DFT (LDA) run on Ta2TiMoSi4 (space group #25), -0.5% strain applied along the [010] axis finished: cell volume per atom = 15 A^3/atom